In-doped wurtzite AlN with In on 33.3% of cation sites, (0001) layer biaxially strained by +3%, one quasi-random Al₃₂In₁₆N₄₈ structure, one polar domain by r2SCAN+rVV10 (remark: not checked against measurements) -> piezoelectric constant e33 1.87 C m⁻², piezoelectric constant e31 -0.42 C m⁻², piezoelectric constant e15 -0.21 C m⁻², effective piezoelectric stress coefficient e31,f of a clamped film -1.13 C m⁻²
Sc-doped wurtzite AlN with Sc on 16.7% of cation sites, (0001) layer biaxially strained by -3%, one quasi-random Al₄₀Sc₈N₄₈ structure, one polar domain by r2SCAN (remark: not checked against measurements) -> piezoelectric constant e33 1.17 C m⁻², piezoelectric constant e31 -0.77 C m⁻², piezoelectric constant e15 -0.50 C m⁻², effective piezoelectric stress coefficient e31,f of a clamped film -1.18 C m⁻²
Nd-doped wurtzite AlN with Nd on 25% of cation sites, zero stress, one Al₃₆Nd₁₂N₄₈ special quasirandom structure (SQS), single-domain by HSE06 (remark: not checked against measurements) -> piezoelectric constant e33 1.43 C m⁻², piezoelectric constant e31 -0.71 C m⁻², piezoelectric constant e15 -0.53 C m⁻², effective piezoelectric stress coefficient e31,f of a clamped film -1.27 C m⁻²
In-doped wurtzite AlN with In on 16.7% of cation sites, (0001) layer biaxially strained by -2%, one quasi-random Al₄₀In₈N₄₈ structure, one polar domain by PBEsol (remark: not checked against measurements) -> piezoelectric constant e33 1.08 C m⁻², piezoelectric constant e31 -0.73 C m⁻², piezoelectric constant e15 -0.51 C m⁻², effective piezoelectric stress coefficient e31,f of a clamped film -1.03 C m⁻²
La-doped wurtzite Al₀.₇₅Sc₀.₂₅N with La on 2.08% of cation sites, zero stress, one Al₃₅Sc₁₂LaN₄₈ special quasirandom structure (SQS), single-domain by LDA (remark: not checked against measurements) -> piezoelectric constant e33 2.46 C m⁻², piezoelectric constant e31 -0.76 C m⁻², piezoelectric constant e15 -0.37 C m⁻², effective piezoelectric stress coefficient e31,f of a clamped film -2.17 C m⁻²
Pca2₁ ZrO₂ with 25% Ce on the cation sites, stress-free, one Zr₂₄Ce₈O₆₄ SQS, monodomain, 1 = long axis, 3 = polarization direction with fluorite as the nonpolar reference by r2SCAN+rVV10 (remark: not checked against measurements; the polar phase is strongly distorted; functionals disagree widely) -> piezoelectric constant e33 -0.94 C m⁻²
wurtzite-structure Al₀.₆₇Sc₀.₃₃N with 12.5% anion-site occupancy by oxygen and 4.17% charge-compensating metal-site vacancies, zero stress, one Al₃₀Sc₁₆N₄₂O₆ special quasirandom structure (SQS), single-domain by HSE06 (remark: not checked against measurements) -> piezoelectric constant e33 2.44 C m⁻², piezoelectric constant e31 -0.61 C m⁻², piezoelectric constant e15 -0.21 C m⁻², effective piezoelectric stress coefficient e31,f of a clamped film -2.14 C m⁻²
polar orthorhombic (Pca21) HfO2 with Al on 6.25% of the cation sites and compensating vacancies on 1.56% of the O sites, with the dopants filling adjacent cation planes in turn, normal to the polar phase's c axis, stress-free, Hf30Al2O63 cell, single domain, axis 1 the long one and 3 along the polarization as counted from fluorite by HSE06 (remark: not checked against measurements) -> piezoelectric constant e33 -1.50 C m⁻², piezoelectric constant e31 -2.50 C m⁻², piezoelectric constant e32 -1.43 C m⁻², piezoelectric constant e15 -0.46 C m⁻², piezoelectric constant e24 0.47 C m⁻²
wurtzite ZnO:Al with 8.33% cation-site substitution and 4.17% of cation sites vacant for charge compensation, zero stress, one Zn₄₂Al₄O₄₈ special quasirandom structure (SQS), single-domain by r2SCAN+rVV10 (remark: not checked against measurements) -> piezoelectric constant e33 1.33 C m⁻², piezoelectric constant e31 -0.63 C m⁻², piezoelectric constant e15 -0.50 C m⁻², effective piezoelectric stress coefficient e31,f of a clamped film -1.31 C m⁻²
Ga-doped wurtzite Al₀.₆₇Sc₀.₃₃N with Ga on 16.7% of cation sites, zero stress, one Al₂₄Sc₁₆Ga₈N₄₈ special quasirandom structure (SQS), single-domain by r2SCAN (remark: not checked against measurements) -> piezoelectric constant e33 2.23 C m⁻², piezoelectric constant e31 -0.67 C m⁻², piezoelectric constant e15 -0.24 C m⁻², effective piezoelectric stress coefficient e31,f of a clamped film -1.97 C m⁻²
La-substituted polar orthorhombic HfO₂ with La on 6.25% of cation sites and 1.56% of the O sites vacant to compensate it, (111) layer strained biaxially by -3%, random alloy modelled by a single Hf₃₀La₂O₆₃ SQS, no domain walls, long axis as 1 and polarization direction as 3, fluorite taken as the nonpolar reference by r2SCAN+rVV10 (remark: not checked against measurements) -> piezoelectric constant e33 -1.94 C m⁻², piezoelectric constant e31 -1.10 C m⁻², piezoelectric constant e32 -1.78 C m⁻², piezoelectric constant e15 -0.09 C m⁻², piezoelectric constant e24 0.73 C m⁻²
polar o-Hf₀.₅Zr₀.₅O₂ co-doped on the cation sublattice with Gd (12.5%) and Ta (12.5%), stress-free, one Hf₁₂Zr₁₂Gd₄Ta₄O₆₄ SQS, monodomain, 1 = long axis, 3 = polarization direction with fluorite as the nonpolar reference by r2SCAN (remark: not checked against measurements) -> piezoelectric constant e33 -1.80 C m⁻², piezoelectric constant e31 -2.58 C m⁻², piezoelectric constant e32 -1.93 C m⁻², piezoelectric constant e15 -0.39 C m⁻², piezoelectric constant e24 0.72 C m⁻²
wurtzite ZnO with Ca on 8.33% of the cation sites, (0001) film at +3% biaxial strain, one quasi-random Zn44Ca4O48 cell, single domain by PBEsol (remark: not checked against measurements) -> piezoelectric constant e33 1.91 C m⁻², piezoelectric constant e31 -0.38 C m⁻², piezoelectric constant e15 -0.35 C m⁻², effective piezoelectric stress coefficient e31,f of a clamped film -1.72 C m⁻²
polar orthorhombic (Pca21) HfO2 with Gd on 12.5% of the cation sites, Ge on 6.25% of the cation sites and compensating vacancies on 3.12% of the O sites, stress-free, one quasi-random Hf26Gd4Ge2O62 cell, single domain, axis 1 the long one and 3 along the polarization as counted from fluorite by r2SCAN+rVV10 (remark: not checked against measurements) -> piezoelectric constant e33 -0.70 C m⁻², piezoelectric constant e31 -0.22 C m⁻², piezoelectric constant e32 -0.74 C m⁻², piezoelectric constant e15 0.25 C m⁻², piezoelectric constant e24 0.95 C m⁻²
wurtzite GaN with B on 8.33% of the cation sites, (0001) film at -2% biaxial strain, one quasi-random Ga44B4N48 cell, single domain by r2SCAN+rVV10 (remark: not checked against measurements) -> piezoelectric constant e33 0.25 C m⁻², piezoelectric constant e31 -0.60 C m⁻², piezoelectric constant e15 -0.39 C m⁻², effective piezoelectric stress coefficient e31,f of a clamped film -0.66 C m⁻²
polar o-Hf₀.₅Zr₀.₅O₂ co-doped on the cation sublattice with Y (6.25%) and Ta (6.25%), (001) layer strained biaxially by -2%, random alloy modelled by a single Hf₁₄Zr₁₄Y₂Ta₂O₆₄ SQS, no domain walls, long axis as 1 and polarization direction as 3, fluorite taken as the nonpolar reference by r2SCAN+rVV10 (remark: not checked against measurements) -> piezoelectric constant e33 -0.92 C m⁻², piezoelectric constant e31 -0.90 C m⁻², piezoelectric constant e32 -1.66 C m⁻², piezoelectric constant e15 -0.03 C m⁻², piezoelectric constant e24 0.85 C m⁻²
wurtzite Al0.67Sc0.33N with Ge on 12.5% of the cation sites and compensating vacancies on 4.17% of the cation sites, stress-free, one quasi-random Al24Sc16Ge6N48 cell, single domain by r2SCAN+rVV10 (remark: not checked against measurements) -> piezoelectric constant e33 2.28 C m⁻², piezoelectric constant e31 -0.45 C m⁻², piezoelectric constant e15 -0.26 C m⁻², effective piezoelectric stress coefficient e31,f of a clamped film -1.66 C m⁻²
GaN (wurtzite), Li content 2.08% and Si content 4.17% of cation sites, zero stress, one Ga₄₅Si₂LiN₄₈ special quasirandom structure (SQS), single-domain by r2SCAN+rVV10 (remark: not checked against measurements) -> piezoelectric constant e33 0.80 C m⁻², piezoelectric constant e31 -0.44 C m⁻², piezoelectric constant e15 -0.31 C m⁻², effective piezoelectric stress coefficient e31,f of a clamped film -0.63 C m⁻²
Sc-doped wurtzite GaN with Sc on 41.7% of cation sites, (0001) layer biaxially strained by -2%, one quasi-random Ga₂₈Sc₂₀N₄₈ structure, one polar domain by r2SCAN (remark: not checked against measurements) -> piezoelectric constant e33 1.14 C m⁻², piezoelectric constant e31 -0.60 C m⁻², piezoelectric constant e15 -0.35 C m⁻², effective piezoelectric stress coefficient e31,f of a clamped film -1.17 C m⁻²
polar orthorhombic (Pca21) HfO2 with Be on 3.12% of the cation sites and compensating vacancies on 1.56% of the O sites, (001) film at +2% biaxial strain, one quasi-random Hf31BeO63 cell, single domain, axis 1 the long one and 3 along the polarization as counted from fluorite by r2SCAN+rVV10 (remark: not checked against measurements) -> piezoelectric constant e33 -2.32 C m⁻², piezoelectric constant e31 -2.82 C m⁻², piezoelectric constant e32 -1.81 C m⁻², piezoelectric constant e15 -0.49 C m⁻², piezoelectric constant e24 0.33 C m⁻²
wurtzite Al₀.₆₇Sc₀.₃₃N with Mg on 2.08% of the cation sites and O on 2.08% of the anion sites, zero stress, one Al₃₁Sc₁₆MgN₄₇O special quasirandom structure (SQS), single-domain by HSE06 (remark: not checked against measurements) -> piezoelectric constant e33 2.65 C m⁻², piezoelectric constant e31 -0.76 C m⁻², piezoelectric constant e15 -0.23 C m⁻², effective piezoelectric stress coefficient e31,f of a clamped film -2.56 C m⁻²
La-doped wurtzite AlN with La on 33.3% of cation sites, zero stress, one Al₃₂La₁₆N₄₈ special quasirandom structure (SQS), single-domain by PBEsol (remark: not checked against measurements) -> piezoelectric constant e33 1.30 C m⁻², piezoelectric constant e31 -0.87 C m⁻², piezoelectric constant e15 -0.85 C m⁻², effective piezoelectric stress coefficient e31,f of a clamped film -1.45 C m⁻²
Cr-substituted polar orthorhombic Hf₀.₅Zr₀.₅O₂ with Cr on 18.8% of cation sites and 4.69% of the O sites vacant to compensate it, stress-free, one Hf₁₃Zr₁₃Cr₆O₆₁ SQS, monodomain, 1 = long axis, 3 = polarization direction with fluorite as the nonpolar reference by LDA (remark: not checked against measurements) -> piezoelectric constant e33 -1.63 C m⁻², piezoelectric constant e31 -0.28 C m⁻², piezoelectric constant e32 -0.79 C m⁻², piezoelectric constant e15 -0.13 C m⁻², piezoelectric constant e24 0.58 C m⁻²
Ca-substituted polar orthorhombic Hf₀.₅Zr₀.₅O₂ with Ca on 3.12% of cation sites and 1.56% of the O sites vacant to compensate it, (111) layer strained biaxially by +1%, random alloy modelled by a single Zr₁₆Hf₁₅CaO₆₃ SQS, no domain walls, long axis as 1 and polarization direction as 3, fluorite taken as the nonpolar reference by r2SCAN+rVV10 (remark: not checked against measurements) -> piezoelectric constant e33 -1.26 C m⁻², piezoelectric constant e31 -1.52 C m⁻², piezoelectric constant e32 -1.62 C m⁻², piezoelectric constant e15 -0.24 C m⁻², piezoelectric constant e24 0.66 C m⁻²